Formula & Symmetry & Method & Result \\
\hline
Ti2Ta2Pt4Al5Cu3 & Fmm2, orthorhombic & PBEsol+DMFT & long-time d-shell moment in the paramagnet (maximum over sites) 0.355 μ_B; largest instantaneous d-shell moment m_inst 1.635 μ_B; mass enhancement m*/m 1.179 \\
Hf2VN3 & P-3m1 & PBEsol+DMFT & long-time d-shell moment in the paramagnet (maximum over sites) 1.722 μ_B; largest instantaneous d-shell moment m_inst 2.306 μ_B \\